Simulation summary

Calculations on YLaS2 [R-3m] with r2SCAN yield a resistivity times mean free path, ρλ (in the basal plane) of 12.83 10⁻¹⁶ Ω m² and a resistivity times mean free path, ρλ (along c) of 11.87 10⁻¹⁶ Ω m². With r2SCAN, we obtain for AgSrO2 [P4/mmm] a resistivity times mean free path, ρλ (in the basal plane) of 14.49 10⁻¹⁶ Ω m² and a resistivity times mean free path, ρλ (along c) of 789.5 10⁻¹⁶ Ω m². With optB86b-vdW, we obtain for NiPtW [I4mm] a resistivity times mean free path, ρλ (in the basal plane) of 6.479 10⁻¹⁶ Ω m² and a resistivity times mean free path, ρλ (along c) of 9.930 10⁻¹⁶ Ω m². Calculations on AlZn2Sc [P4/mmm] (constrained to the ScZn2Ga lattice) with PBEsol yield a resistivity times mean free path, ρλ (in the basal plane) of 9.051 10⁻¹⁶ Ω m² and a resistivity times mean free path, ρλ (along c) of 8.374 10⁻¹⁶ Ω m².